- Ru2RhAl3 in P4/mmm: MS-PBEl density of states within about 0.2 eV of the Fermi energy 0.585 states/eV per atom
- Ag5Sn in R32, in the unit cell of Pd5Sn: HSE06 density of states within about 0.2 eV of the Fermi energy 0.198 states/eV per atom
- Ti2InN in R3m: HSEsol density of states within about 0.2 eV of the Fermi energy 0.414 states/eV per atom, average Fermi velocity 3.818 10⁵ m/s
- SiSe2F5 in C2/m, +1.5% shear deformation between [100] and [010]: rVV10 density of states within about 0.2 eV of the Fermi energy 0.137 states/eV per atom, ΔE vs. the undeformed cell 0.335 meV per atom, shear stress τ 0.443 GPa